Simulation summary

| Formula | Case | Theory | Remark | Result |
|---|---|---|---|---|
| interstitial oxygen in amorphous In$_2$O$_3$ | at a site where it rests at charge 0 as a peroxide ion, with O bonded to In at 2.12 Å, In at 2.20 Å, and O bonded to In at 2.17 Å, In at 2.21 Å, Fermi level at the conduction band minimum, against ½O2 | HISS | a learned potential made the glass; not checked against measurements, and a related check on crystals missed; a single hole may be bound too weakly; one site in one model | E$_{form}$, charge state -1 0.87 eV |
| H_i defect in amorphous In-Ga-Zn oxide, cation ratio In:Ga:Zn = 4:1:1 | 28 sampled sites that can trap electrons, Fermi level at the conduction band minimum | DD-PBE0 | a learned potential made the glass | fraction of sites for which q = +1 is the stable charge state 100 % |